Calculated properties

With transition-state theory on rev-vdW-DF2//r²SCAN+rVV10, we obtain for the etch step (*Ge)GeCl3 → *GeCl + GeCl2(g) (GeCl2 leaving; once the site has reacted with 2 HCl) on Cl-covered Si0.5Ge0.5(100) surface (2×1, 1 Cl on each dimer atom) (at the Ge whose 2.15 Å and 2.49 Å bonds rupture, initially bound to Cl at 2.15, 2.15 and 2.16 Å and to Ge at 2.49 Å, lateral cell area 1.22 nm²) (remark: r2SCAN+rVV10 missed its lab check on barriers; includes the strain of a crowded layer; one random arrangement of the alloy) a log10(k/s⁻¹) for barrier crossing at 25 °C of 1.5, a log10(k/s⁻¹) for barrier crossing at 250 °C of 6.6 and a log10(k/s⁻¹) for barrier crossing at 600 °C of 9.3.
Calculations on the reaction OH* + H* → H2O(g) (recombinative desorption) at two neighbouring top atoms (Al-OH and Al-H) on H-passivated AlN(0001), except at the reaction site (0.75 ML H coverage, 1.00 nm² surface cell) with transition-state theory on RPBE//r²SCAN+rVV10 (remark: r2SCAN+rVV10 missed its lab check on barriers; a higher saddle may lie on the way; the products lie above the transition state) yield a log10 of the rate constant in s⁻¹ at 1100 °C of 5.3, a log10 of the rate constant in s⁻¹ at 1350 °C of 6.5 and a log10 of the rate constant in s⁻¹ at 1600 °C of 7.3.
Calculations on the reaction Si-O-H* + SiH(NMe2)3 → Si-O-SiH(NMe2)2* + HNMe2 (next cycle's ligand exchange; following O-H* + SiCl4 → O-SiCl3* + HCl and then O-SiCl3* + H2O → O-SiCl2(OH)* + HCl and then O-SiCl2(OH)* + H2O → O-SiCl(OH)2* + HCl and then O-SiCl(OH)2* + H2O → O-Si(OH)3* + HCl; the grafted Si is bonded to one O of the surface) on α-cristobalite SiO2(101) with 4.9 single silanols per nm² (1.63 nm² cell) with transition-state theory on HSE06-D3(BJ)//r²SCAN+rVV10 with a ωB97M-V cluster correction (remark: r2SCAN+rVV10 missed its lab check on barriers) yield a log_10 k(100 °C) for barrier crossing by the adsorbed reactant (k in s⁻¹) of 2.8, a log_10 k(200 °C) for barrier crossing by the adsorbed reactant (k in s⁻¹) of 5.0, a log_10 k(300 °C) for barrier crossing by the adsorbed reactant (k in s⁻¹) of 6.4 and a log_10 k(400 °C) for barrier crossing by the adsorbed reactant (k in s⁻¹) of 7.3.
Calculations on the reaction Al(CH3)2* → AlCH3* + CH3* (decomposition of an adsorbed fragment; the group's CH3 moves to a surface Ga atom that is bonded to its site, and its Al atom bonds to a surface As atom that is two bonds from its site) at two bonded surface atoms (Ga-CH3 and As-Al(CH3)2) on otherwise bare GaAs(110) (1.35 nm² supercell) with transition-state theory on r²SCAN+rVV10 (remark: this method missed its lab check on barriers; the surface rearranged as it relaxed) yield a log10(k/s⁻¹) from the start of the reaction path at 400 °C of 8.3, a log10(k/s⁻¹) from the start of the reaction path at 550 °C of 9.0 and a log10(k/s⁻¹) from the start of the reaction path at 700 °C of 9.5.